{"compound": "reduced-density amorphous InGaZnO₄ (ρ = 4.75 g cm⁻³)", "system": "In atom (bonded to 4 O; to 5 O without the defect; 3.37 Å from the defect) at an O vacancy holding two H (charge +2; as one H on metal and a hydroxyl; the missing O was bonded to 2 In and 1 Zn; nearest metals In at 2.0 Å, Zn at 2.5 Å, Zn at 2.8 Å, Zn at 3.7 Å and Ga at 4.0 Å)", "method": "DFT (r2SCAN)", "remark": "such values missed their lab check, which had only other elements; a learned potential made the glass; includes a lasting rearrangement of the glass", "quadrupole coupling C_Q of ¹¹⁵In [MHz]": -297, "field-gradient asymmetry η": 0.49}
{"compound": "SiO₂ on (001) silicon (model 3)", "system": "Si dangling bond (backed by three Si, a centre of the Pb family) with added SH near the interface, 0.9 Å into the Si from interface 1", "method": "hybrid DFT (HSE06)", "remark": "one site in one model; the site was built around H, so may be tight; a lower structure may be missing; not checked against measurements", "binding energy (positive if bound) relative to a free SH radical (charge 0 before and after) [eV]": 2.88, "binding energy (positive if bound) relative to a free SH radical (Fermi level at the VBM of Si) [eV]": 2.88, "binding energy (positive if bound) relative to a free SH radical (Fermi level at mid-gap of Si) [eV]": 2.88, "binding energy (positive if bound) relative to a free SH radical (Fermi level at the CBM of Si) [eV]": 2.60}
{"compound": "otherwise H-terminated Si(001)-(2×1) with rebonded SB steps", "system": "reaction SiH2Cl2(g) → SiHCl2* + H* (dissociative adsorption) at two neighbouring rebonded atoms at a step's foot (bare Ge and bare Ge), 4.73 nm² cell", "method": "rev-vdW-DF2//r²SCAN+rVV10", "remark": "not checked against measurements", "reaction energy (from the separated reactants to the product) [eV]": -2.00}
{"compound": "Ir", "space_group": "Fm-3m", "system": "Sb on Ir's site at the intrinsic stacking fault on (111)", "method": "PBEsol on r²SCAN geometries", "remark": "not checked against measurements", "segregation energy (on the site nearest the fault plane, negative if bound) [eV]": -0.260}
{"compound": "the reaction CCN* → C2* + N* on Si-terminated PtSi(011) (axes b < a < c)", "method": "harmonic transition-state theory on RPBE//rev-vdW-DF2", "remark": "the surface itself rearranges", "log10 of the forward rate constant in s⁻¹ (200 °C)": -23.2, "log10 of the forward rate constant in s⁻¹ (300 °C)": -16.8, "log10 of the forward rate constant in s⁻¹ (400 °C)": -12.4, "log10 of the backward rate constant in s⁻¹ (300 °C, per site at unit coverages)": -0.3}
{"compound": "amorphous In-Ga oxide (In:Ga = 2:1)", "system": "O atom (bonded to 3 In and 1 Ga at 1.94 to 2.24 Å), defect-free, quenched sample 2", "method": "HSE06 on r²SCAN geometries", "remark": "such values missed their lab check; a learned potential made the glass", "quadrupole coupling C_Q of ¹⁷O [MHz]": 2.47}
{"compound": "Sc in place of Ga paired with a vacancy of N at the 180° domain wall on (21-30) in wurtzite GaN", "system": "an IDB* with a kink every 2½ cells, whose step moves those kinks, charge +1, defect at (0.333, 0.667, 0) and (-0.333, 0.333, 0) of the non-polar parent's cell, one defect per 87 Å² of wall", "method": "r²SCAN+rVV10", "remark": "not checked against measurements", "barrier for the same area of wall without the defect [eV]": 1.138}
{"compound": "HfCl4 adsorbed on hydroxylated β-Ga2O3(010), with 5.8 terminal OH and 5.8 bridging OH per nm²", "system": "coverage 0.73 per nm², intact", "method": "r²SCAN+rVV10", "net Bader charge on the adsorbate [e]": -0.09, "vacuum level shift on adsorption [eV]": 1.45}
{"compound": "amorphous multicomponent oxide with In, Ga and Zn cations in a mole ratio of 3:1:2", "system": "Zn atom (neighbours O at 1.85, 1.89 and 1.96 Å; nearest metal Zn at 2.98 Å; 2.19 Å from the defect) at an O vacancy (charge +2; the missing O was bonded to 1 In and 2 Zn; nearest metals Zn at 2.2 Å, In at 2.6 Å, Zn at 2.9 Å, Zn at 3.2 Å and In at 3.2 Å)", "method": "DFT (r2SCAN)", "remark": "such values missed their lab check; a learned potential made the glass", "quadrupole coupling C_Q of ⁶⁷Zn [MHz]": 54.3, "field-gradient asymmetry η": 0.31}
{"compound": "polar o-phase (Pca21) Hf₀.₅Zr₀.₅O₂ (011) film with 8 layers of metal ions and vacuum on both sides", "system": "polar axis c, Hf and Zr in alternate planes, with 1 HF taken up on each face per 37 Å² cell", "method": "one-shot HSE06 on r²SCAN+rVV10 orbitals and geometries", "remark": "this method missed its lab check; it may have no barrier to the lower form; sensitive to the arrangement of H; only metastable; the k-mesh can miss a band edge", "ionisation energy (from the bulk band edge, polarization's positive face) [eV]": 7.77, "ionisation energy (from the bulk band edge, polarization's negative face) [eV]": 9.70}
{"compound": "Pca2₁ Hf₀.₅Zr₀.₅O₂ with 6.25% Ni on cation sites, compensated by vacancies on 3.12% of O sites", "system": "stress-free, one quasi-random Hf15Zr15Ni2O62 cell", "method": "DFT (LDA)", "remark": "not checked against measurements", "lattice constant a [Å]": 5.172, "lattice constant b [Å]": 4.993, "lattice constant c [Å]": 5.026}
{"compound": "HfCp(NMe2)3 adsorbed on amorphous SiO2 with 2.1 OSiMe3 and 2.1 OH per nm²", "system": "coverage 0.69 per nm², intact", "method": "HSE06-D3//r²SCAN+rVV10", "remark": "not checked against measurements; one small patch, and a learned potential made the glass; the surface is metastable, as it has a lower form", "adsorption energy (negative if bound) [eV]": -0.90}
{"compound": "gas-phase reaction Si(allyl)(NMe2)3 → Si(NMe2)3 + allyl", "method": "ωB97M(2)//PBE0-D3(BJ)", "remark": "not checked against measurements", "bond dissociation enthalpy at 298 K [kJ/mol]": 327.1}
{"compound": "α-In₂Se₃-type Ga₂S₃ monolayer", "system": "at +1% biaxial strain, uniform polarization reversal at fixed lattice, at the transition state", "method": "r²SCAN+rVV10", "remark": "not checked against measurements", "shortest Ga-S distance (Ga with 5 neighbors) [Å]": 2.20, "longest Ga-S distance (Ga with 5 neighbors) [Å]": 3.42, "shortest Ga-S distance (Ga with 6 neighbors) [Å]": 2.23, "longest Ga-S distance (Ga with 6 neighbors) [Å]": 3.41}
{"compound": "Pca2₁ ZrO₂ with 6.25% Y on cation sites and compensating vacancies on 1.56% of O sites, dopants filling adjacent cation planes perpendicular to the b axis in turn", "system": "stress-free, Zr30Y2O63 cell", "method": "DFT (LDA)", "lattice constant a [Å]": 5.223, "lattice constant b [Å]": 5.031, "lattice constant c [Å]": 5.056}
{"compound": "Mo₄₈Si₁₂C₄₀ (amorphous)", "system": "melt-quenched, atoms at rest", "method": "PBEsol + Kubo-Greenwood", "remark": "the same calculation in r2SCAN missed its lab check on glasses; some light atoms bonded to each other; a learned potential made the glass", "residual resistivity [μΩ cm]": 183}
{"compound": "bare TiN(100)", "system": "tetrakis(dimethylamido)zirconium adsorbed on a full inhibitor layer of acetic acid (bound by AcOH → C2H3O2* + ½ H2; 5.6 per nm²), 1.78 nm² cell", "method": "optB88-vdW//r²SCAN+rVV10", "remark": "not checked against measurements; its electronic state is in doubt", "molecular adsorption energy (negative if bound) [eV]": -0.68}
{"compound": "bare Mo(110) surface", "system": "reaction iPrOH → OiPr* + H* (by O-H scission; iPrOH = isopropanol), 1.12 nm² cell, gas at 10 Pa", "method": "transition-state theory on optB88-vdW//r²SCAN+rVV10", "remark": "r2SCAN+rVV10 missed its lab check on sticking probabilities", "Arrhenius activation energy of the reaction from the adsorbed state (250 °C) [eV]": 0.15, "log10 of the rate constant of the reaction from the adsorbed state in s⁻¹ (250 °C)": 11.5, "log10 of the reverse rate constant in s⁻¹ (250 °C)": -4.0, "log10 of the reaction probability per collision (250 °C)": 0.0}
{"compound": "amorphous TiO2 with 4.1 OH per nm²", "system": "reaction [C5H5N]H* + Hf(NMe2)4 → [C5H5N]Hf(NMe2)3* + HNMe2 (Hf(NMe2)4 = tetrakis(dimethylamido)hafnium) at a full inhibitor layer of pyridine (bound by pyridine + H* → C5H6N*; 1.4 per nm²), 1.46 nm² cell", "method": "HSE06-D3(BJ)//r²SCAN+rVV10", "remark": "not checked against measurements; one patch of a glass that a learned potential made; the reference layer relaxed to a lower form", "reaction energy (from the separated reactants to the adsorbed products) [eV]": -1.82, "reaction energy (from the separated reactants to the separated products) [eV]": -1.45}
{"compound": "C", "space_group": "Fd-3m", "system": "Cu on C's site, charge -2, spin 1/2, about Cs symmetry, nucleus: C with 3 C at 1.48 to 1.50 Å and 1 Cu at 1.78 Å, 1.78 Å from the atom with the most spin, mean of 2 alike", "method": "hybrid DFT (HSE06)", "isotropic ¹³C hyperfine coupling a [MHz]": 6.64, "axial ¹³C hyperfine coupling b (A∥ = a + 2b) [MHz]": 7.35, "net spin on the atom (in its Voronoi cell) [electrons]": 0.053, "net s spin on the atom (in its PAW sphere) [electrons]": 0.002, "net p spin on the atom (in its PAW sphere) [electrons]": 0.033}
{"compound": "sinoite (Si₂ON₂)", "system": "point defect Er_{Si}, in the growth that favours it most, with chemical potentials relative to the elements of -4.05 eV for Er and -1.6 eV for Si", "method": "r²SCAN with HSE06 band edges + a polaron self-interaction correction", "remark": "not converged with the cell's size; the guest's 4f shell is frozen; not checked against measurements", "formation energy with Fermi level at valence band top (charge 0) [eV]": 5.43}
{"compound": "gas-phase reaction AlH2Ph → AlH2 + Ph", "method": "a collision-limit estimate on ωB97M(2)//PBE0-D3(BJ)", "remark": "not checked against measurements", "log10 of an upper bound on the high-pressure rate constant in s⁻¹ (200 °C)": -25.5, "log10 of an upper bound on the high-pressure rate constant in s⁻¹ (300 °C)": -17.8, "log10 of an upper bound on the high-pressure rate constant in s⁻¹ (400 °C)": -12.5}
{"compound": "wurtzite ZnO with 25% Ca on the cation sublattice", "system": "stress-free, one quasi-random Zn36Ca12O48 cell", "method": "r²SCAN+rVV10", "effective coordination number of Zn": 4.0, "mean bond length of Zn [Å]": 1.978, "effective coordination number of Ca": 4.1, "mean bond length of Ca [Å]": 2.220, "effective coordination number of O": 3.7, "mean bond length of O [Å]": 2.011}
{"compound": "O-vacancy defect in a-In-Ga-Zn-O of metal composition In:Ga:Zn = 2:1:2 (atomic)", "system": "mean over samples, Fermi level at the conduction band minimum, against ½O2", "method": "DFT (r2SCAN)", "remark": "a learned potential made the glass; not checked against measurements", "lowest formation energy plus long-range migration barrier (charge +2) [eV]": 2.94}
{"compound": "(110) surface of tungsten carrying 8.0 F per nm² on the terrace", "system": "etch step *WF4 + *F → WF5(g) (the W is an adatom, and takes F from the terrace), 1.13 nm² cell", "method": "transition-state theory on RPBE//r²SCAN+rVV10", "remark": "not checked against measurements; a higher saddle may lie on the way; the products lie above the transition state", "log10 of the rate constant of crossing the barrier in s⁻¹ (25 °C)": -1.0, "log10 of the rate constant of crossing the barrier in s⁻¹ (250 °C)": 4.8, "log10 of the rate constant of crossing the barrier in s⁻¹ (600 °C)": 7.9}
{"compound": "SiH₂N(CH₃)₂* → SiHN(CH₃)₂* + H* step on ruthenium/silicon-terminated CsCl-type RuSi(110)", "method": "harmonic transition-state theory on r²SCAN+rVV10//rev-vdW-DF2", "remark": "the same calculation in rev-vdW-DF2 missed its lab check on barriers", "log10 of the forward rate constant in s⁻¹ (200 °C)": 8.0, "log10 of the forward rate constant in s⁻¹ (300 °C)": 9.0, "log10 of the forward rate constant in s⁻¹ (400 °C)": 9.7, "log10 of the backward rate constant in s⁻¹ (300 °C, per site at unit coverages)": 10.2}
{"compound": "Hf₀.₅Zr₀.₅O₂ (polar orthorhombic, No. 29) doped with Sc and Ta on 6.25% and 6.25% of the cation sites respectively", "system": "stress-free, one quasi-random Hf14Zr14Sc2Ta2O64 cell, uniform polarization reversal with the polar and spacer layers swapping roles", "method": "r²SCAN+rVV10", "mean travel of the anions relative to the cations [Å]": 0.570, "effective charge of an anion over its travel [e]": -1.96}
{"compound": "F_O defect in a-In-Ga-Zn-O with a cation ratio of In:Ga:Zn = 5:1:3", "system": "at an O site originally bonded to Zn at 1.90 Å, Zn at 2.10 Å, In at 2.11 Å, In at 2.15 Å, Fermi level at the conduction band minimum, against ½F2 and ½O2", "method": "DFT (r2SCAN)", "remark": "a learned potential made the glass; not checked against measurements; one site in one model; in a larger cell the conduction band may take its electrons", "formation energy (charge -1) [eV]": 1.83}
{"compound": "the gas-phase dissociative ionization e⁻ + SiEtF3 → SiEtF2 + F⁺ + 2 e⁻", "method": "CCSD(T)//ωB97X-D3(BJ)", "remark": "not checked against measurements", "thermochemical threshold energy at 0 K [eV]": 24.42}
{"compound": "cubic RuAl", "space_group": "Pm3̄m", "system": "point defect B_{Al}", "method": "LAK + defect scattering theory", "remark": "not checked against measurements", "residual resistivity in the dilute limit [μΩ cm per at.%]": 4.62}
{"compound": "bare Ru(0001) surface", "system": "reaction Cl* + H* → HCl (ligand's removal by adsorbed hydrogen; following HCl → Cl* + H*), 1.01 nm² cell", "method": "r²SCAN+rVV10", "remark": "not checked against measurements", "reaction energy (to the separated products) [eV]": 2.62, "reaction energy (to the adsorbed products, before desorption) [eV]": 2.16, "desorption energy of the gaseous product [eV]": 0.46}
{"compound": "Si(111) terminated with one H per outermost Si atom", "system": "etch step (*Si)3SiH + F2(g) → (*Si)3SiF + HF(g) (F2 replacing H), 1.15 nm² cell", "method": "rev-vdW-DF2//r²SCAN+rVV10", "remark": "r2SCAN+rVV10 missed its lab check on barriers; a lower path may exist; no saddle was found", "overall barrier (largest rise from any state to a later one, desorption included) [eV]": 0.12}